the aqueous reaction SiH2(CH3)2 + HF → SiHF(CH3)2 + H2, undissociated molecules at 1 mol/L in pure water, no explicit solvent by ωB97M-V/SMD//B3LYP-D4 (remark: checked against only a few measurements; the continuum hydrates HF too weakly) => Gibbs energy of reaction at 25 °C -113.7 kJ/mol, electronic energy of reaction -109.2 kJ/mol
wurtzite GaN, defect pair of a Mg dopant on a Ga site and a Zn dopant on a Ga site (Mg_Ga–Zn_Ga), charge -1, spin 1/2, about C1 symmetry, nucleus: Ga with 4 N at 1.94 to 1.96 Å, 4.86 Å from the atom with the most spin by PBEsol on HSE06 geometries => quadrupole coupling eQVzz/h of ⁶⁹Ga -4.64 MHz, net spin on the atom (in its Voronoi cell) 0.005 electrons
cubic Y2O3, Al dopant on an Y site (Al_Y), q = +1, S = 1/2, 6-fold coordinated Y site with a mean O–Y distance of 2.28 Å, approximate C1 symmetry by DD-PBE0 on HSE06 geometries => net spin on all the Al atoms -0.01 electrons, net spin on all the O atoms 1.03 electrons, net spin on all the Y atoms -0.03 electrons
α-cristobalite SiO2(101) with 4.9 single silanols per nm², band of the O-H stretch of hydrogen-bonded OH bonded to Si (the highest in wavenumber of 4 such; one mode per cell) at the reacting site before the step Si-O-H* + HfCl4 → Si-O-HfCl3* + HCl (earlier: SiCl4 binds at O-H and loses Cl as HCl, then H2O replaces the grafted group's Cl with OH, releasing HCl (three times)), 1.6 nm² cell by PBEsol => mean length of the stretching bonds 0.992 Å
fluorinated bixbyite In2O3(111), with 3.4 F per nm², ligand transfer F* + HBr → Br* + HF, which hands Br to a top In atom (originally bonded to 3 O and 3 F), 1.78 nm² cell by transition-state theory on HSE06-D3(BJ)//r2SCAN+rVV10 (remark: r2SCAN+rVV10 missed its lab check on barriers; a barrierless path may exist; the reagent may bind far more strongly at the surface's O) => log10 of the rate constant of crossing the barrier in s⁻¹ (from the adsorbed state, 150 °C) 7.0, log10 of the rate constant of crossing the barrier in s⁻¹ (from the adsorbed state, 250 °C) 7.8, log10 of the rate constant of crossing the barrier in s⁻¹ (from the adsorbed state, 350 °C) 8.4
gaseous SbH2(NEt2)⁻, doublet, anion of: (diethylamido)dihydridoantimony by ωB97X-D3(BJ) (remark: the ion is at best metastable) => Hirshfeld charge on the Sb atom -0.17 e, least positive Hirshfeld charge on one lone H on the central Sb -0.18 e, most positive Hirshfeld charge on one lone H on the central Sb -0.10 e, Hirshfeld charge on the diethylamido ligand -0.55 e, Hirshfeld spin population on the Sb atom 0.62, lowest Hirshfeld spin population on one lone H on the central Sb 0.02
amorphous In-Zn oxide (In:Zn = 1:3), Zn atom (bonded to 4 O; 3.81 Å from the defect) at an O vacancy (charge +2; the missing O was bonded to 1 In and 3 Zn; nearest metals Zn at 2.4 Å, In at 2.4 Å, Zn at 2.5 Å, Zn at 2.7 Å and Zn at 2.9 Å) by HSE06 on r2SCAN geometries (remark: such values missed their lab check; a learned potential made the glass; the sign means little, as η is near 1) => quadrupole coupling C_Q of ⁶⁷Zn -15.7 MHz
a-GaZnO (Ga:Zn = 1:1), Zn atom (neighbours O at 1.94, 1.98, 2.13 and 2.14 Å; nearest metal Zn at 2.65 Å; 5.09 Å from the defect) at an O vacancy holding one H (charge 0; as H on metal; the missing O was bonded to 2 Ga and 1 Zn; nearest metals Ga at 1.9 Å, Ga at 2.0 Å, Zn at 3.4 Å, Ga at 3.7 Å and Ga at 3.7 Å) by HSE06 on r2SCAN geometries (remark: a learned potential made the glass; this form is never the stable one in HSE06) => net s spin on the atom (in its PAW sphere) 0.028 electrons, net p spin on the atom (in its PAW sphere) 0.029 electrons, net d spin on the atom (in its PAW sphere) 0.015 electrons
ZrO2 in the tetragonal P42/nmc structure with Al replacing 12.5% of the cations, charge-balanced by vacancies on 3.12% of the O sites, epitaxially strained to the (001) plane of the polar phase at 0% biaxial strain, in its own lowest-energy orientation, single Zr28Al4O62 SQS by LDA (remark: not checked against measurements; the tetragonal cell is distorted, and is tetragonal only on average) => shortest edge of the pseudocubic cell 4.984 Å, middle edge of the pseudocubic cell 5.015 Å, longest edge of the pseudocubic cell 5.170 Å
α-Al2O3 (space group R-3c), V on Al's site, charge +2, no free-carrier scattering, averaged over directions by HSE06 (partly with r2SCAN force constants) + T-matrix and Boltzmann transport (remark: the same calculation in r2SCAN missed its lab check on dopants that give free carriers; the defect's scattering is probably a little low) => lattice thermal conductivity at 300 K (1e17 defects/cm³) 37.3 W/(m K), lattice thermal conductivity at 300 K (1e18 defects/cm³) 37.2 W/(m K), lattice thermal conductivity at 300 K (1e19 defects/cm³) 36.4 W/(m K), lattice thermal conductivity at 300 K (1e20 defects/cm³) 30.7 W/(m K), lattice thermal conductivity at 300 K (1e21 defects/cm³) 18.1 W/(m K)
a-GaZnO (Ga:Zn = 1:5), O atom (bonded to 1 Ga and 2 Zn at 1.83 to 1.96 Å), defect-free quenched configuration #5 by HSE06 on r2SCAN geometries (remark: such values missed their lab check; a learned potential made the glass) => quadrupole coupling C_Q of ¹⁷O 4.86 MHz
a-InZnO (In:Zn = 5:1), In atom (bonded to 5 O; to 6 O without the defect; 2.50 Å from the defect) at an O vacancy holding two H (charge +2; as one H on metal and a hydroxyl; the missing O was bonded to 2 In and 1 Zn; nearest metals Zn at 1.9 Å, In at 2.3 Å, In at 2.5 Å, Zn at 2.7 Å and In at 3.4 Å) by r2SCAN (remark: not checked against measurements; a learned potential made the glass; without the cell's charged background, about 0.2 eV higher per unit of positive charge; with the core hole its sign may differ) => initial-state In 1s binding-energy shift (relative to its element's mean in the defect-free film) -0.07 eV, initial-state In 1s binding-energy shift (relative to the same atom without the defect) 0.40 eV